{"compound": "BiSc2InN4", "space_group": "No. 123", "system": "neutral missing nitrogen atom (V(N)) (next to 2 In and 4 Sc), periodic cell with 32 atoms", "method": "PBEsol", "average displacement of first-nearest-neighbor atoms away from the defect site [Å]": 0.047, "maximum atomic displacement in the host lattice [Å]": 0.261}
{"compound": "CoNi2Si6", "space_group": "No. 71", "system": "neutral missing nickel atom (V(Ni)), periodic cell with 36 atoms", "method": "PBEsol", "average displacement of first-nearest-neighbor atoms away from the defect site [Å]": -0.110, "maximum atomic displacement in the host lattice [Å]": 0.126}
{"compound": "GaAlAs2", "space_group": "No. 156", "system": "neutral missing aluminum atom (V(Al)) (site 2 of 3), periodic cell with 48 atoms", "method": "PBEsol", "average displacement of first-nearest-neighbor atoms away from the defect site [Å]": -0.201, "maximum atomic displacement in the host lattice [Å]": 0.277}
{"compound": "InGaSSe", "space_group": "No. 160", "system": "neutral missing indium atom (V(In)), periodic cell with 28 atoms", "method": "PBE+D3(BJ)", "average displacement of first-nearest-neighbor atoms away from the defect site [Å]": 0.138, "maximum atomic displacement in the host lattice [Å]": 1.418}